DFT-r2SCAN predicts that a Zn atom (bonded to 4 O at 1.92 to 1.97 Å) in a-InGaZnO4 (cooling rate 270 K/ps) (quenched structure 2, no defects) (remark: such values missed their lab check; a learned potential made the glass; the sign means little, as η is near 1) has a ⁶⁷Zn quadrupole coupling constant (C_Q) of 14.6 MHz and a quadrupolar asymmetry of 0.93.

rev-vdW-DF2//r2SCAN+rVV10 predicts that the etch step *IrO2 + *O → IrO3(g) (the Ir is an adatom, and takes O from the terrace) on (111) surface of iridium carrying 3.9 O per nm² on the terrace (1.02 nm² supercell) (remark: not checked against measurements) has an E_rxn to the adsorbed product state of 0.87 eV.

DFT-HSE06 gives a Ru-for-Zn substitution in ZnO (charge +3, spin 1/2, about Cs symmetry, nucleus: O with 1 Ru at 2.01 Å and 3 Zn at 2.06 to 2.08 Å, 2.01 Å from the atom with the most spin) a spin-up minus spin-down p occupation in the atom's PAW sphere of 0.037 electrons.

binary-encounter-Bethe (BEB) theory on Hartree-Fock orbitals with an ωB97M-V threshold gives gaseous SnCl3(OH) (name: trichloro(hydroxo)tin) (remark: not checked against measurements) an ionization rate constant K_iz for Maxwellian electrons at T_e = 2 eV of 1.3e-16 m³/s, an ionization rate constant K_iz for Maxwellian electrons at T_e = 3 eV of 1.6e-15 m³/s, an ionization rate constant K_iz for Maxwellian electrons at T_e = 5 eV of 1.4e-14 m³/s and an ionization rate constant K_iz for Maxwellian electrons at T_e = 10 eV of 8.3e-14 m³/s.

DFT-r2SCAN gives polar orthorhombic (Pca21) HfO2 with Mg on 6.25% of the cation sites and compensating vacancies on 3.12% of the O sites ((111)-oriented film at 0% biaxial strain, single Hf30Mg2O62 special quasirandom structure) (remark: not checked against measurements) a cell length a of 5.231 Å, a unit-cell dimension along the b axis of 5.040 Å and a cell length c of 5.061 Å.

r2SCAN ΔSCF on r2SCAN+rVV10 geometries predicts that a surface O atom (bonded to 2 H and Hf; donating an H bond to O; 1.1 Å below the adsorbate-free surface's top heavy atom) beside reacted MoOCl4 (split into Cl3MoO (on O) and Cl (on Hf)) on OH-terminated amorphous HfO2 (6.7 OH nm⁻²) (θ = 0.84 nm⁻²) (remark: its lab check passed, but had no case like this; one small patch, and a learned potential made the glass; other products may be lower) has an E_B(O 1s) (adsorbate-free surface E_vac = 0, calibrated to one experimental line) of 538.41 eV, an O 1s BE shift from the substrate signal of 4.06 eV, an O 1s BE shift from the substrate line (initial-state part only) of 2.31 eV and a ΔBE_final(O 1s) vs. substrate peak of 1.75 eV.

DFT-r2SCAN predicts that an O atom (bonded to 4 In; 2.72 Å from the defect) at an O vacancy holding one H (charge +1; as H on metal; the missing O was bonded to 2 In, 1 Ga and 1 Zn; nearest metals Ga at 1.9 Å, In at 2.4 Å, In at 2.5 Å, Zn at 2.6 Å and In at 3.4 Å) in amorphous In-Ga-Zn oxide (In:Ga:Zn = 3:1:1) (remark: not checked against measurements; a learned potential made the glass; without the cell's charged background, about 0.2 eV higher per unit of positive charge; with the core hole its sign may differ) has an initial-state contribution to the O 1s binding energy shift from the average over O atoms in the defect-free film of -0.08 eV and an initial-state O 1s core-level binding energy shift relative to the same atom in the defect-free structure of 0.11 eV.

binary-encounter-Bethe (BEB) theory on Hartree-Fock orbitals with an ωB97M-V threshold gives gaseous TaCl4(SMe) (name: tetrachloro(methanethiolato)tantalum) (remark: not checked against measurements; Hartree-Fock's electronic state may differ from DFT's) a maximum total electron-impact ionization cross section of 21.6 Å² and an incident electron energy at maximum ionization cross section of 72 eV.

CCSD(T)//ωB97X-D3(BJ) gives the gas-phase ion-pair formation e⁻ + Te(NMe2)(OH) → Te(OH)⁻ + NMe2⁺ + e⁻ (remark: not checked against measurements; a ground state's spin is unsure; the ion is taken intact, though it has a lower isomer) a thermochemical threshold at 0 K of 9.18 eV.

r2SCAN+rVV10//rev-vdW-DF2 gives atomic Ni adsorbed on Al/Ni-terminated NiAl(110) precovered with 2.4 Ni(Cp) per nm² (supercell area of 1.64 nm²) (remark: the same calculation in rev-vdW-DF2 missed its lab check on clean surfaces; the clean surface's cell may differ in width) a change in E_ads with respect to the pristine surface (positive = less strongly bound) of -0.53 eV.

RPBE gives O2 on the bare tungsten (110) surface (coverage 0.88 per nm², reacted: split into 2 × O (on W), 1 O-O bond opened) (remark: the same calculation in r2SCAN+rVV10 missed its lab check; other products may be lower) a reactive chemisorption energy, gas-phase reference (negative = exothermic) of -7.68 eV.

HSE06 at r2SCAN's lattice predicts that an Al–H defect pair (Al(In)–H(i)) in bixbyite In2O3 (charge +1, C1 symmetry, local vibrational mode: the 2nd highest of 4, a bend or wag of H across its bond to O) has a harmonic vibrational frequency of 985 cm-1.

rev-vdW-DF2 gives MoCl5 adsorbed on bare RuAl(110) (coverage 1.00 per nm², intact) (remark: the same calculation in r2SCAN+rVV10 missed its lab check; at best metastable, as a reacted form is lower in r2SCAN+rVV10) an adsorption energy, negative when adsorption is favourable of -4.54 eV.

RPBE gives tin at the (11-22)[1-100] symmetric tilt grain boundary in hcp ruthenium (A = 0.95 nm² per solute) (remark: only its sign in r2SCAN was checked against measurements) a Rice-Wang ΔW_sep per solute, most favorable free-surface site on either side of the fracture (< 0 embrittling) of -2.16 eV.

DFT-r2SCAN gives decohesion between adjacent (311) planes in MgAl2O4 [No. 227] (spinel structure, a cut that shares one atomic plane's atoms between the two sides, with O outermost on both sides) (remark: this cut was chosen for its relaxed work, and a flat one may break fewer bonds) a traction at a rigid opening displacement of 1.05 Å of 28.7 GPa, a traction at a rigid opening displacement of 1.4 Å of 20.2 GPa, a traction at a rigid opening displacement of 1.9 Å of 11.3 GPa, a traction at a rigid opening displacement of 2.6 Å of 4.77 GPa and a traction at a rigid opening displacement of 3.6 Å of 1.00 GPa.

DFT-PBEsol gives the band of the wag of CH2 bonded to two C (one mode per cell) at the reacting site after the step N-H* + Si(nPr)Cl3 → N-Si(nPr)Cl2* + HCl on β-Si3N4(0001) with 6.0 NH2 and 6.0 NH per nm² (1.5 nm² cell) (remark: not checked against measurements; the product may have lower forms; rough, from few k-points) a total in-plane IR intensity per cell (both components added) of 3.0 km/mol.